Calculated properties

Calculations on an F atom (bonded to Si; F-Si 1.58 Å) of intact adsorbed SiF4 on clean (-111) face of HfO2 in the monoclinic phase (0.76 nm⁻² coverage) with r²SCAN ΔSCF on r²SCAN+rVV10 geometries (remark: its lab check passed, but had no case like this; at best metastable, as a reacted form is lower) yield a core-level F 1s binding energy (from the vacuum level of the adsorbate-free surface, calibrated to one measured line) of 691.60 eV. Calculations on an ordered monolayer of the carboxylic acid C13H26O2 (R-COOH → RCOO* + H*, R = dodecyl, H* on a surface anion) on bare tetragonal SrTiO3(001), SrO-ended (4.95 molecules per nm², 3 per cell) with rev-vdW-DF2 (remark: includes a rearrangement of the surface) yield a number of gauche bonds in the tails of 0 per cell, a mean number of bonds to the surface of 3.33 per molecule and a mean bond length from the molecule's O to the surface's Sr of 2.63 Å. With r²SCAN+rVV10, we obtain for polar orthorhombic (Pca21) HfO2 with Y on 6.25% of the cation sites and compensating vacancies on 1.56% of the O sites ((001) film at -1% biaxial strain, one quasi-random Hf30Y2O63 cell, uniform polarization reversal with oxygen crossing the cation planes, through Pbcm) a volume per cation site (at the transition state) of 32.56 Å³ and a calculated band gap (at the transition state) of 3.8 eV. With transition-state theory on r²SCAN+rVV10, we obtain for the etch step (*Ge)2(*GeH)GeBr + HCl(g) → (*Ge)2GeBrCl + *GeH2 (HCl breaking the Ge-Ge dimer bond) on Ge(100)-(2×1), with one H on each dimer atom (1.28 nm² cell) (remark: this method missed its lab check on barriers; a lower path may exist) a log10 of the rate of crossing the barrier in s⁻¹ (from the gas at 1 Torr, per free site, 25 °C) of -17.0, a log10 of the rate of crossing the barrier in s⁻¹ (from the gas at 1 Torr, per free site, 250 °C) of -8.3, a log10 of the rate of crossing the barrier in s⁻¹ (from the gas at 1 Torr, per free site, 600 °C) of -3.6, a log10 of the rate constant of crossing the barrier in s⁻¹ (from the adsorbed state, 25 °C) of -11.6, a log10 of the rate constant of crossing the barrier in s⁻¹ (from the adsorbed state, 250 °C) of -1.4 and a log10 of the rate constant of crossing the barrier in s⁻¹ (from the adsorbed state, 600 °C) of 4.1. With DFT (r2SCAN), we obtain for a Zn atom (bonded to 4 O; 3.74 Å from the defect) at an O vacancy (charge 0; the missing O was bonded to 2 Ga and 2 Zn; nearest metals Zn at 1.6 Å, Zn at 1.6 Å, Ga at 1.9 Å, Ga at 2.5 Å and Ga at 3.5 Å) in amorphous GaZnO_x (Ga/Zn = 2/1) (remark: not checked against measurements; a learned potential made the glass; with the core hole its sign may differ) an initial-state Zn 1s binding-energy shift (relative to its element's mean in the defect-free film) of 0.40 eV and an initial-state Zn 1s binding-energy shift (relative to the same atom without the defect) of -0.22 eV. Calculations on Mg on Zn's site in ZnTe in F-43m (neutral, 1e20 defects/cm³) with r²SCAN + T-matrix and Boltzmann transport (remark: this method missed its lab check; the change in the bonds probably reaches beyond the atoms calculated) yield a lattice thermal conductivity at 300 K (with only the defect's mass change) of 17.1 W/(m K) and a lattice thermal conductivity at 300 K (with only the defect's force-constant change) of 16.5 W/(m K). With r²SCAN+rVV10, we obtain for polar orthorhombic (Pca21) Hf0.5Zr0.5O2 with Sc on 12.5% of the cation sites and W on 6.25% of the cation sites (0 GPa, Hf13Zr13Sc4W2O64 quasirandom supercell, single configuration, single domain, 1-axis on the long axis, 3-axis on the polarization vector as defined from cubic fluorite) (remark: not checked against measurements) an elastic constant C44 of 87 GPa, an elastic constant C55 of 82 GPa and an elastic constant C66 of 120 GPa. Calculations on an O vacancy with added H and F near the interface of Al2O3 on GaN(0001) (0.8 Å into amorphous Al2O3 from interface 1 (Ga face, (0001), of GaN)) with hybrid DFT (HSE06) (remark: one site in one model; this method missed its lab check) yield an isotropic Ga-69 hyperfine coupling of the atom with the most spin (charge state +1) of 3450.1 MHz. With rev-vdW-DF2, we obtain for the reaction Ru(acac)3* → Ru(acac)2* + acac* on Al-terminated RuAl(100) precovered with 2.5 CH3 per nm² (1.61 nm² cell, acac: acetylacetonate) (remark: DFT didn't follow the whole path) a Ru-O distance in the transition state (breaking bond) of 2.06 Å, a magnitude of the transition state's imaginary frequency (rigid slab) of 37 cm-1, a net Bader charge on the adsorbate in the transition state of -2.54 e and a zero-point correction to the forward barrier of -0.01 eV. With DFT (PBEsol), we obtain for cubic PtAl2 in Fm-3m (fluorite type, uniaxial deformation normal to (110), transverse strains held at zero) (remark: past the first instability in r2SCAN) a true tensile stress (at 18% tensile strain) of 24.0 GPa, a true tensile stress (at 21% tensile strain) of 24.9 GPa, a true tensile stress (at 22.4% tensile strain) of 24.9 GPa, a true tensile stress (at 24% tensile strain) of 24.9 GPa and a true tensile stress (at 27% tensile strain) of 24.2 GPa. Calculations on Rh_i migration in tetragonal Ta in P42/mnm with PBEsol on r²SCAN geometries (remark: not checked against measurements) yield a solution energy at the highest saddle (against bulk Rh) of 3.07 eV. With hybrid DFT (HSE06), we obtain for gallium vacancy near the heterointerface of pseudomorphic Al0.5Ga0.5N grown on GaN(0001) (1.0 Å into GaN from interface 1, Ga-polarity (0001) face of GaN touching Al0.5Ga0.5N, 4 bonds to N) (remark: one site in one model; this method missed its lab check) an isotropic N-14 hyperfine coupling of the atom with the most spin (charge state -2) of 38.2 MHz. With r²SCAN on r²SCAN+rVV10 geometries, we obtain for the reaction Mg-O + HCl → Mg-Cl + H-O of one molecule with one Mg-O bond in vitreous MgSiO3 (one representative bond of length 1.92 Å between the attacked Mg (bound to 6 O) and the departing O (bound to 1 Si and 2 Mg, at 127° and 128° to the bond)) (remark: the same calculation in r2SCAN+rVV10 missed its lab check on reaction energies; a learned potential made the glass; other bonds change too; the search is unsure in glasses with a metal; the molecule falls apart with no barrier; includes a lasting rearrangement of the glass) a reaction energy (from the free gas and the empty glass, negative if favourable) of 0.29 eV. With r²SCAN+rVV10, we obtain for layered hexagonal (held flat) ZnO with Sn on 2.08% of the cation sites and compensating vacancies on 2.08% of the cation sites (stress-free, one quasi-random Zn46SnO48 cell) (remark: not checked against measurements) a lattice constant a of 3.411 Å and a lattice constant c of 4.474 Å. Calculations on the recoil ejection of O from the surface of bare a-Al2O3 surface (outermost surface O, 2-fold coordinated to Al, one run after a 11.21 eV kick straight out along the normal, lateral cell area 1.11 nm², 0 K) with r²SCAN molecular dynamics (remark: a learned potential made the glass) yield a rise of the O (at 4.73 fs) of 0.54 Å, a rise of the O (at 10.04 fs) of 1.07 Å, a rise of the O (at 15.4 fs) of 1.50 Å, a rise of the O (at 23.35 fs) of 2.02 Å, a rise of the O (at 32.5 fs) of 2.52 Å and a rise of the O (at 44.69 fs) of 3.07 Å. Calculations on vacancy-mediated Sn diffusion in hexagonal HfB2 in P6/mmm (substitutional on the Hf site, paired with V_Hf) with DFT (r2SCAN) yield a Bader charge of Sn (at the transition state) of 0.69 e, a magnetic moment of Sn (at the transition state) of 0 μB, a relaxation volume (at the transition state) of 7.7 Å³, a shortest Sn-B distance (at the transition state) of 2.38 Å and a shortest Sn-Hf distance (at the transition state) of 2.64 Å. Calculations on one additional He atom incorporated in an amorphous Ti35Al15N50 matrix (in one cell, at the most stable site, with nearby atoms N 2.40, N 2.44, N 2.47, Al 2.51, N 2.64, Al 2.73, N 2.73, Al 2.86, Ti 2.92, Ti 2.94, Ti 2.97, Ti 2.98, Ti 3.17, Ti 3.47, Ti 3.69 Å away) with DFT (r2SCAN) (remark: a learned potential made the glass) yield a Bader charge of He of -0.06 e, a rough partial volume of He of 2.3 Å³, a change in the cell's magnetic moment on adding He of 0.08 μB and a largest displacement of a host atom (one of Ti) of 0.91 Å. With LAK on r²SCAN geometries, we obtain for a Zn atom (neighbours O at 1.91, 1.95 and 2.13 Å; H at 1.68 Å; nearest metal Zn at 2.85 Å; 1.68 Å from the defect) at an O vacancy holding one H (charge 0; as H on metal; the missing O was bonded to 1 In and 2 Zn; nearest metals Zn at 1.6 Å, Zn at 2.0 Å, In at 2.1 Å, Zn at 3.8 Å and In at 4.0 Å) in amorphous InGaZnO4 of low density (5.24 g/cm³) (remark: a learned potential made the glass; it may ionize in a larger cell; this form is never the stable one in HSE06) a net s spin on the atom (in its PAW sphere) of 0.020 electrons, a net p spin on the atom (in its PAW sphere) of 0.020 electrons and a net d spin on the atom (in its PAW sphere) of 0.004 electrons. Calculations on the elementary step AlH(CH3)2* ⟶ AlH(CH3)* + CH3* on Al3Ta(110) (Al termination) precovered with 8.6 CH3/nm² (slab cell with a surface area of 1.4 nm²) with rev-vdW-DF2 (remark: this method missed its lab check on clean surfaces' barriers; the layer has a lower arrangement that the search missed; the surface itself rearranges; the layer rearranges into a higher form than its reference, and a lower one may exist; any barrier to entering the layer is left out; only an estimate, as no saddle converged; a reactant or product has no intact minimum) yield an energy of the transition state relative to the gas-phase reactant of 0.06 eV. With harmonic transition-state theory on RPBE//rev-vdW-DF2, we obtain for the reaction Cu(CF3C(O)CC(CF3)O)(hfac)* → Cu(hfac)* + CF3C(O)CC(CF3)O* on Al/Cu-terminated θ-CuAl2(101) (hfac: hexafluoroacetylacetonate) (remark: the surface itself rearranges) a log10 of the forward rate constant in s⁻¹ (200 °C) of 8.8, a log10 of the forward rate constant in s⁻¹ (300 °C) of 9.5 and a log10 of the forward rate constant in s⁻¹ (400 °C) of 9.9. With HSE06-D3(BJ)//r²SCAN+rVV10 with a ωB97M-V cluster correction, we obtain for the etch step (*N)2SiF2 + HCl(g) → (*N)SiClF2 + *NH (HCl breaking the Si-N back bond; once the site has reacted with 1 HF) on NH2/NH-terminated β-Si3N4(10-10) (4.5 NH2/nm², 4.5 NH/nm²) (A_cell = 1.32 nm²) (remark: r2SCAN+rVV10 missed its lab check on barriers; a higher saddle may lie on the way; the saddle covers only a later part of the step; the saddle covers only part of the step) a reverse barrier of 1.64 eV. Calculations on an In atom (bonded to 5 O; 3.82 Å from the defect) at interstitial H (charge +1; as a hydroxyl; nearest metals Zn at 2.4 Å, In at 2.5 Å, Zn at 2.5 Å, In at 2.9 Å and Zn at 3.1 Å) in amorphous In-Zn oxide (In:Zn = 2:1) with DFT (r2SCAN) (remark: not checked against measurements; a learned potential made the glass; without the cell's charged background, about 0.2 eV higher per unit of positive charge; with the core hole its sign may differ) yield an initial-state In 1s binding-energy shift (relative to its element's mean in the defect-free film) of -0.01 eV and an initial-state In 1s binding-energy shift (relative to the same atom without the defect) of 0.03 eV. Calculations on yttrium-doped wurtzite AlN (8.33% of cation sites) with dopants filling consecutive basal planes in turn (stress-free Al44Y4N48 supercell, coherent polarization reversal via the layered hexagonal structure) with r²SCAN+rVV10 yield a spontaneous polarization (half the charge switched along c) of 129.1 μC/cm², a mean travel of the anions relative to the cations of 1.192 Å and an effective charge of an anion over its travel of -2.95 e. Calculations on tetragonal TiAl in P4/mmm (CuAu-type (L1_0), uniaxial strain along the (110) plane normal, no lateral relaxation) with DFT (r2SCAN) (remark: past the first instability in r2SCAN) yield a distance between the Ti-Ti neighbours that the load stretches most (at 12% tensile strain) of 3.148 Å, a distance between the Ti-Ti neighbours that the load stretches most (at 15% tensile strain) of 3.233 Å, a distance between the Ti-Ti neighbours that the load stretches most (at 18% tensile strain) of 3.317 Å, a distance between the Ti-Ti neighbours that the load stretches most (at 21% tensile strain) of 3.401 Å, a distance between the Ti-Ti neighbours that the load stretches most (at 24% tensile strain) of 3.486 Å and a distance between the Ti-Ti neighbours that the load stretches most (at 27% tensile strain) of 3.570 Å. With DFT (PBEsol), we obtain for the band of the antisymmetric N-C stretch of CH3 bonded to N (mixed with the rock of CH3 bonded to N; the higher in wavenumber of 2 such; one mode per cell) at the reacting site before the step NMe2* + H* → HNMe2 (earlier: HNMe2 dissociates at a bond to H) on bare Ir(111) (1.0 nm² cell) a mean length of the stretching bonds of 1.464 Å. Calculations on the reactant complex of the gas-phase abstraction Pt(CH3)2(cod) + NH2 → Pt(CH2)(CH3)(cod) + NH3 (doublet; cod: 1,5-cyclooctadiene) with PW6B95-D3(BJ)//ωB97X-D3(BJ) (remark: not checked against measurements) yield an enthalpy at 298 K relative to the separated reactants of -33.8 kJ/mol. With ωB97M-V//ωB97X-D3(BJ), we obtain for the gas-phase dissociation TiPh(OMe)3⁻ → Ti(OMe)3⁻ + Ph (remark: not checked against measurements) a dissociation energy at 0 K of 3.50 eV. With HSE06 on r²SCAN geometries, we obtain for a Zn atom (bonded to 3 O and 1 H; to 5 O without the defect; 1.80 Å from the defect) at two interstitial H from a split H2 (charge 0; as one H on metal and a hydroxyl; the metals nearest to either H are Zn at 1.7 Å, Zn at 1.8 Å, Ga at 2.3 Å, Zn at 2.5 Å and In at 2.7 Å) in amorphous multicomponent oxide with In, Ga and Zn cations in a mole ratio of 1:3:6 (remark: such values missed their lab check; a learned potential made the glass; the sign means little, as η is near 1) a quadrupole coupling C_Q of ⁶⁷Zn of -27.1 MHz. With r²SCAN on HSE06 geometries, we obtain for a La-on-Zr substitution in tetragonal ZrSiO4 in I41/amd (charge +1, spin 1, about C1 symmetry, nucleus: O with 1 Si at 1.68 Å, 1 Zr at 2.23 Å and 1 La at 2.60 Å, 5.15 Å from the atom with the most spin) (remark: the defect's images may have set the spin's place) a quadrupole coupling eQVzz/h of ¹⁷O of -6.09 MHz and a net spin on the atom (in its Voronoi cell) of 0.407 electrons. Calculations on an Os-on-Zn substitution in wurtzite ZnO in P63mc (total magnetization (μB): 1 for q = +3, 0 for q = +2) with DD-r²SCAN (remark: such values missed their lab check) yield a relaxation energy (charge +3, from the geometry of charge +2) of 0.86 eV, a Huang Rhys factor (charge +3, from the geometry of charge +2) of 24, an effective phonon energy (charge +3, along the +3/+2 configuration coordinate) of 32 meV, a relaxation energy (charge +2, from the geometry of charge +3) of 0.92 eV, a Huang Rhys factor (charge +2, from the geometry of charge +3) of 24 and an effective phonon energy (charge +2, along the +3/+2 configuration coordinate) of 33 meV. With LAK on r²SCAN geometries, we obtain for an O atom (bonded to 1 In and 2 Zn; 2.89 Å from the defect) at interstitial H (charge +1; as a hydroxyl; nearest metals In at 2.5 Å, In at 2.6 Å, In at 2.7 Å, Ga at 2.7 Å and Zn at 3.0 Å) in amorphous In-Ga-Zn oxide (In:Ga:Zn = 5:1:6) (remark: such values missed their lab check; a learned potential made the glass) a quadrupole coupling C_Q of ¹⁷O of 4.23 MHz. With PBEsol on HSE06 geometries, we obtain for a pair made of a Ga antisite on the As site and a S-on-As substitution in zinc-blende GaAs (charge 0, spin 1/2, about C1 symmetry, nucleus: Ga with 1 Ga at 2.37 Å and 3 As at 2.46 to 2.47 Å, 2.37 Å from the atom with the most spin) (remark: sensitive to the k-mesh) a net spin on the atom (in its Voronoi cell) of 0.005 electrons.